We ran r2SCAN meta-GGA on a neutral C vacancy in CsCO3 [R-3c] (40-atom cell, from the pure elements) (remark: doubtful: the cells may be in different spin or electronic states, so their differences needn't come from the stated change) and found that its energy of formation is 3.98 eV.

We ran PET-MAD-S 1.6 (machine-learned potential) on neutral Vac_Se (next to 1 Pb and 5 Sn) in PbSn4Se5 [C2/m, #12] (30-atom cell, chemical potentials of the pure elements) and found that its energy of formation is 1.98 eV.

When neutral Se_Te in Zn3Se2Te [P3m1, #156] (24-atom cell, chemical potentials of the pure elements) is calculated with DFT (PBEsol), the energy of formation is -0.62 eV.

We ran r2SCAN meta-GGA on a neutral B vacancy (next to 1 As, 2 P and 1 Sb) in B4PAs2Sb [Cm] (48-atom cell, from the pure elements) and found that its energy of formation is 2.39 eV.

When a neutral vanadium antisite on the titanium site in Ti2VAu [P42/mmc, #131] (32-atom cell, chemical potentials of the pure elements) is calculated with DFT (PBEsol), the energy of formation is 0.40 eV.

We ran DFT-LDA on neutral Vac_As (next to 4 B) in InB5P3As3 [Cm, #8] (36-atom cell, chemical potentials of the pure elements) (remark: doubtful: it includes the strain energy of another functional's geometry) and found that its energy of formation is 4.27 eV.

We ran r2SCAN+rVV10 on neutral Vac_Ti (next to 4 C and 2 N) in Ti5CN4 [I4/mmm, #139] (50-atom cell, chemical potentials of the pure elements) and found that its energy of formation is 5.81 eV.

We ran MACE-MPA-0 (machine-learned potential) on a neutral As-on-Al antisite (site 1 of 3) in Ga3Al3P4As2 [P3m1] (48-atom cell, from the pure elements) and found that its energy of formation is 1.97 eV.